Calculated properties

Compound, Space group, Case, Functional, Remark, Result
monoclinic GaZn8Ag2, C2/m, "(1 0 0) surface, 20.1 Å film", LDA, doubtful: it includes the strain energy of another functional's geometry, surface energy σ 1.36 J/m²
monoclinic Ta2TiMgO8, C2, "neutral vacant tantalum site (8-fold site), 48-atom cell", MN15, doubtful, calculated largest energy gap near the Fermi level 3.468 eV
hexagonal ZnIrLa, P-6m2, -, PBEsol, without LO-TO splitting, top zone-centre optical mode 221 cm^-1
monoclinic As4TeS5, Cm, -, r²SCAN+D4, doubtful: it includes the strain energy of another functional's geometry, formation energy from the elements -0.12 eV/atom
Bi2O2ClBr, -, "neutral bromine on the chlorine site in a sheet, under -2% of biaxial strain in its plane, 24-atom cell", WC, -, E_vac − E_VBM 7.11 eV
triclinic Ti2Hf4CN5, P1, "neutral carbon on the nitrogen site (site 3 of 5), 24-atom cell", PBEsol, -, electronic DOS in a window of about ±0.4 eV centered on the Fermi energy 0.298 states/eV per atom
trigonal MoN, P3m1, "tin-for-molybdenum substitution, 1 in 18", HSE06, -, substitutional energy 3.53 eV
hexagonal Hf4SnC2Bi, P-6m2, "aluminum-for-tin substitution, 1 in 4", r²SCAN+SOC, -, electronic DOS in a window of about ±0.4 eV centered on the Fermi energy 0.377 states/eV per atom
triclinic Cd3Mg3S2Te4, P1, "antimony-for-tellurium substitution (site 3 of 4), 1 in 12", r2SCAN, -, "lattice constant a 4.372 Å; b-axis lattice constant 8.911 Å; c-axis lattice parameter 9.872 Å; ⟨d_NN⟩ (dopant site, 4-fold coordination) 2.773 Å; per-atom volume change ΔV/V_0 -0.077 %"
monoclinic ScGdO3, P2_1/m, "(0 0 1) surface, 12.0 Å film", PBEsol, -, surface energy σ 0.79 J/m²
V3Rh2Pt, P4/mmm, "(110) surface, 7.6 Å film", HSEsol, -, calculated band-gap energy 0.00 eV
orthorhombic TeO2, Ima2, "(0 1 0) surface, 13.1 Å film", HSE06, -, E_vac − E_VBM 7.66 eV
hexagonal Sn2CdMgK4, P-6m2, "(11-20) surface, 10.4 Å film", PBEsol, -, conduction band minimum below the vacuum level 2.67 eV
orthorhombic MoZr2Si6, C222, "(0 0 1) surface, 20.0 Å film", LDA, -, electronic DOS in a window of about ±0.2 eV centered on the Fermi energy 0.402 states/eV per atom
Co20Al3B6, Fm-3m, "Br substituting for B, 1 in 6", r²SCAN+rVV10, -, substitutional energy 4.58 eV
tetragonal Pt3CoFe2, P4/mmm, "nickel-for-iron substitution (site 2 of 2), 12.5% Ni", r2SCAN, -, electronic DOS in a window of about ±0.4 eV centered on the Fermi energy 0.675 states/eV per atom; degree of spin polarisation around E_F -56.46 %; total spin moment m_s of the cell 36.09 μ_B; largest local spin magnetic moment μ_spin 3.460 μ_B